SevenNet-l3i5 (machine-learned potential) predicts that the (100) surface of anti-rutile Ti2N (12.4 Å thick film) has a surface energy per unit area of 1.87 J m-2.
DFT-PBE gives the (10-10) surface of wurtzite CdSe (space group P63mc) (3.8 Å thick film) a surface energy per unit area of 0.20 J m-2.
rev-vdW-DF2 predicts that the (010) surface of Ti3CN2 (space group Cmmm) (12.7 Å film) (remark: doubtful: it includes the strain energy of another functional's geometry) has a surface energy per unit area of 1.84 J m-2.
optB88-vdW predicts that the (010) surface of InAlSc4N6 (space group Pmmn) (14.2 Å thick film) (remark: doubtful: it includes the strain energy of another functional's geometry) has a surface energy per unit area of 2.82 J m-2.
DFT-PBE gives the (11-20) surface of Zr2CS MAX phase (8.6 Å thick film) a surface energy per unit area of 2.19 J m-2.
MS2 gives the (110) surface of Cs2SiF6 (space group Fm-3m) (12.5 Å thick film) (remark: doubtful: it includes the strain energy of another functional's geometry) a surface energy per unit area of 0.17 J m-2.
DFT-PBE gives the (110) surface of rutile TiO2 (space group P42/mnm) (6.4 Å thick film) (remark: doubtful: it includes the strain energy of another functional's geometry) a surface energy per unit area of 0.22 J m-2. Measurements on TiO2 (rutile, P42/mnm) find a mean surface energy of 2.2 J/m² (calorimetry).
DFT-PBEsol predicts that the (100) surface of SrCaTi2O6 (space group I-42m) (8.1 Å film) has a surface energy per unit area of 1.07 J m-2.
DFT-r2SCAN predicts that the (100) surface of MoTi (space group Cmmm) (6.3 Å thick film) (remark: doubtful: it includes the strain energy of another functional's geometry) has a surface energy per unit area of 2.69 J m-2.
DFT-PBEsol gives the (100) surface of Al3As2Sb (space group Imm2) (10.3 Å thick film) a surface energy per unit area of 0.71 J m-2.
DFT-PBEsol gives the (110) surface of HfZrN2 (space group P4/mmm) (9.1 Å thick film) a surface energy per unit area of 1.70 J m-2.
DFT-PBE predicts that the (001) surface of ZrS2 (space group P21/c) (15.6 Å film) (remark: doubtful: it includes the strain energy of another functional's geometry) has a surface energy per unit area of 0.79 J m-2.